Calculated properties

Co7Ir (Fm-3m) / DFT (PBE) / total magnetic moment per atom 1.51 μB/atom
Li<sub>7</sub>Rh<sub>2</sub>Ga (Imma, No. 74) / DFT (PBE) / average volume per atom 14.5 Å³ per atom